DFT results

Compound  Space group  System  Method  Result
orthorhombic Ta5VSe4  No. 65  -  PBEsol+DMFT  largest persistent d-electron local moment in the paramagnet 0.217 μ_B; largest instantaneous d-electron local moment 1.706 μ_B; effective mass enhancement 1.079
RuCoNiAl3  P4mm  +2% biaxial strain in the (001) plane  PET-OMat-S (machine-learned potential)  cell volume per atom 12.8 Å3/atom
rhombohedral HfZrSiP  No. 160  -  DFT-PBEsol  Debye temperature (elastic) 304.0 K
cubic NaCaP  No. 216  -  PBEsol on HSE06 bands + spin-orbit coupling  electron mobility averaged over all directions at 300 K 55.41 cm²/Vs